DFT results

revPBE+D3(BJ) predicts that rhombohedral Na$_4$BiSb$_3$Se$_8$ (R$\bar{3}$m) (remark: doubtful: it includes the strain energy of another functional's geometry) has an alloy formation enthalpy from the Fd$\bar{3}$m parent compounds NaBiSe$_2$ and NaSbSe$_2$ of 0.738 meV per atom.